First-principles data

With DFT (r2SCAN), we obtain for Hf5CoSn3 in P6_3/mcm, No. 193 a mean atomic volume of 20.4 Å3/atom. Calculations on SrNi2Si in Pmmn, No. 59 with DFT (r2SCAN) yield a mean atomic volume of 18.3 Å3/atom. With DFT (r2SCAN), we obtain for Y3AuGa12 in P4/mmm, No. 123 a mean atomic volume of 18.9 Å3/atom. Calculations on BaMg2Ge in P4/nmm, No. 129 with DFT (r2SCAN) yield a mean atomic volume of 28.6 Å3/atom.